Relaxed structures from a DFT study of Sn at the (11-23)[1-100] symmetric tilt grain boundary in hcp Ru

They can include metastable forms and reference structures, such as a clean host or a free molecule. Learned potentials proposed many of the starting structures, and made any amorphous part.

A bicrystal and its third vector (Ru155Sn), relaxed in r2SCAN:
156
Lattice="7.0255 -5.8839 0.0083 7.0255 5.8839 0.0074 0.0292 -0.0019 26.0847" pbc="T T T"
Ru 9.365 -3.168 0.009
Ru 1.206 0.241 0.577
Ru 5.891 0.24 0.578
Ru 10.573 0.242 0.577
Ru 6.915 -2.15 1.218
Ru 4.571 3.734 1.21
Ru 9.257 3.733 1.208
Ru 6.076 -4.637 1.682
Ru 3.733 1.248 1.689
Ru 8.417 1.247 1.688
Ru 4.515 -1.295 2.023
Ru 9.2 -1.297 2.042
Ru 6.859 4.587 2.029
Ru 8.397 -3.761 2.569
Ru 6.055 2.123 2.559
Ru 10.739 2.123 2.56
Ru 2.165 -0.336 3.072
Ru 6.849 -0.335 3.092
Ru 11.532 -0.336 3.091
Ru 6.062 -2.788 3.605
Ru 3.72 3.095 3.599
Ru 8.404 3.096 3.597
Ru 6.857 -5.283 4.092
Ru 4.517 0.605 4.079
Ru 9.2 0.605 4.08
Ru 3.724 -1.875 4.534
Ru 6.064 4.008 4.54
Ru 8.407 -1.879 4.554
Ru 2.163 1.54 5.036
Ru 6.847 1.541 5.029
Ru 11.529 1.54 5.033
Ru 1.386 -0.927 5.522
Ru 6.07 -0.928 5.537
Ru 10.753 -0.932 5.541
Ru 6.854 -3.407 6.025
Ru 4.512 2.48 6.022
Ru 9.196 2.478 6.017
Ru 3.723 0 6.509
Ru 8.404 -0.006 6.513
Ru 13.092 -0.004 6.511
Ru 4.511 -2.484 6.992
Ru 9.195 -2.482 7.019
Ru 6.855 3.393 7
Ru 1.388 0.928 7.492
Ru 6.069 0.925 7.491
Ru 10.754 0.926 7.488
Ru 2.161 -1.542 7.975
Ru 6.85 -1.539 7.991
Ru 11.529 -1.543 7.994
Ru 6.066 -4.005 8.456
Ru 3.725 1.869 8.488
Ru 8.405 1.87 8.477
Ru 4.513 -0.609 8.934
Ru 9.198 -0.611 8.941
Ru 6.863 5.284 8.947
Ru 3.718 -3.089 9.407
Ru 6.07 2.79 9.421
Ru 8.403 -3.099 9.453
Ru 2.164 0.327 9.943
Ru 6.835 0.329 9.944
Ru 11.54 0.324 9.944
Ru 6.036 -2.111 10.456
Ru 10.73 -2.127 10.48
Ru 8.407 3.748 10.465
Ru 6.841 -4.665 10.937
Ru 4.528 1.311 10.976
Ru 9.226 1.298 10.989
Ru 3.727 -1.239 11.333
Ru 8.413 -1.212 11.324
Ru 6.064 4.617 11.345
Ru 4.522 -3.76 11.8
Ru 6.931 2.155 11.818
Ru 9.297 -3.773 11.86
Ru 1.228 -0.295 12.436
Ru 5.917 -0.196 12.44
Ru 10.593 -0.272 12.466
Ru 9.36 3.144 13.016
Sn 7.053 -2.835 13.051
Ru 4.743 3.143 13.067
Ru 3.513 -0.275 13.622
Ru 12.877 -0.299 13.653
Ru 8.189 -0.2 13.664
Ru 4.81 -3.777 14.226
Ru 2.558 2.12 14.278
Ru 7.176 2.151 14.268
Ru 8.043 4.614 14.741
Ru 5.693 -1.215 14.779
Ru 10.379 -1.242 14.754
Ru 4.881 1.295 15.095
Ru 9.579 1.308 15.108
Ru 7.266 -4.668 15.163
Ru 3.377 -2.13 15.605
Ru 8.07 -2.114 15.646
Ru 5.699 3.745 15.62
Ru 2.567 0.321 16.143
Ru 7.272 0.326 16.142
Ru 11.942 0.324 16.143
Ru 5.703 -3.102 16.633
Ru 3.363 2.791 16.67
Ru 8.036 2.787 16.665
Ru 4.908 -0.614 17.145
Ru 7.243 5.281 17.139
Ru 9.594 -0.612 17.152
Ru 8.04 -4.008 17.63
Ru 5.701 1.867 17.609
Ru 10.381 1.866 17.597
Ru 2.577 -1.547 18.093
Ru 7.256 -1.543 18.111
Ru 11.946 -1.545 18.112
Ru 3.352 0.923 18.598
Ru 8.037 0.922 18.594
Ru 12.719 0.924 18.593
Ru 4.911 -2.486 19.067
Ru 9.595 -2.488 19.094
Ru 7.251 3.39 19.085
Ru 1.014 -0.008 19.574
Ru 5.702 -0.01 19.573
Ru 10.383 -0.003 19.576
Ru 7.252 -3.41 20.077
Ru 4.911 2.475 20.068
Ru 9.594 2.477 20.064
Ru 3.353 -0.935 20.545
Ru 8.036 -0.931 20.565
Ru 12.72 -0.931 20.564
Ru 11.943 1.536 21.049
Ru 2.577 1.536 21.052
Ru 7.26 1.538 21.056
Ru 5.699 -1.882 21.548
Ru 8.042 4.004 21.545
Ru 10.382 -1.879 21.552
Ru 7.249 -5.287 22.01
Ru 4.906 0.601 22.005
Ru 9.589 0.601 22.007
Ru 3.36 -2.792 22.479
Ru 8.044 -2.792 22.497
Ru 5.702 3.093 22.489
Ru 2.574 -0.34 22.995
Ru 7.257 -0.339 23.01
Ru 11.941 -0.339 23.014
Ru 5.709 -3.764 23.517
Ru 3.367 2.12 23.525
Ru 8.051 2.12 23.527
Ru 4.906 -1.3 24.044
Ru 9.591 -1.298 24.063
Ru 7.248 4.584 24.056
Ru 8.03 -4.64 24.404
Ru 5.689 1.243 24.397
Ru 10.373 1.245 24.397
Ru 7.191 -2.153 24.884
Ru 4.85 3.73 24.877
Ru 9.535 3.731 24.875
Ru 3.533 0.238 25.508
Ru 8.216 0.236 25.507
Ru 12.9 0.238 25.508
Ru 4.712 -3.17 26.078
Ru 7.053 2.716 26.085
